DFT results

CNAS (Al3Ca3NbO14Si2) by DFT-r2SCAN => compression modulus 113 GPa